{"formula": "rutile GeO2", "sg": "P42/mnm", "case": "Mo on Ge's site, charge 0, spin 1, about D2h symmetry, nucleus: Ge with 6 O at 1.86 to 1.91 Å, 3.47 Å from the atom with the most spin, mean of 4 alike", "xc": "PBEsol on HSE06 geometries", "⁷³Ge quadrupolar coupling constant [MHz]": 17.2, "integrated spin magnetization in the atom's Voronoi volume [electrons]": 0.008}
{"formula": "monoclinic Ga2O3", "case": "Ge–C complex (GeGa–CO), charge 0, spin 1/2, on the Ga site with 4 O at a mean 1.84 Å and the O site with 3 Ga at a mean 1.87 Å, about C1 symmetry, nucleus: Ge with 3 O at 1.79 to 1.81 Å and 1 C at 1.83 Å, part of the defect, 1.83 Å from the atom with the most spin", "xc": "r²SCAN on HSE06 geometries", "⁷³Ge quadrupolar coupling constant [MHz]": 63.1, "integrated spin magnetization in the atom's Voronoi volume [electrons]": 0.018}
{"formula": "alpha-Al2O3", "sg": "R-3c", "case": "Ca on Al's site next to Ge on Al's site, charge +2, spin 1, about C1 symmetry, nucleus: Ge with 6 O at 1.87 to 1.93 Å, part of the defect, 5.3 Å from the atom with the most spin", "xc": "HSE06", "⁷³Ge quadrupolar coupling constant [MHz]": -4.42, "η": 0.46, "integrated spin magnetization in the atom's Voronoi volume [electrons]": 0.000}
{"formula": "AlN", "case": "Ti–Ge complex (TiAl–GeAl), charge +1, spin 1/2, about Cs symmetry, nucleus: Ge with 4 N at 1.86 to 1.89 Å, part of the defect, 3.24 Å from the atom with the most spin", "xc": "PBEsol on HSE06 geometries", "⁷³Ge quadrupolar coupling constant [MHz]": 9.58, "integrated spin magnetization in the atom's Voronoi volume [electrons]": 0.020}